| Crystal | System | Method | Remark | Substrate kinetic energy Ek at 32.3 fs [eV] | Substrate kinetic energy Ek at 39.9 fs [eV] | Substrate kinetic energy Ek at 93.1 fs [eV] | Substrate kinetic energy Ek at 201.8 fs [eV] | Substrate kinetic energy Ek at 327.3 fs [eV] | Substrate kinetic energy Ek at 423.6 fs [eV] |
|---|---|---|---|---|---|---|---|---|---|
| Si(100)-(2×1), with one H on each dimer atom, after adding 5.1 HF per nm² | one impact of a neutral 25 eV Ar atom, incident along the normal, on a line that passes 1.55 Å from F 0.4 Å above the top and 1.44 Å from Si 0.5 Å below the top, slab at 0 K, depths below the host's highest atom, negative above it | r²SCAN molecular dynamics | one trajectory, not a mean | 3.77 | 4.97 | 8.94 | 7.67 | 8.89 | 9.15 |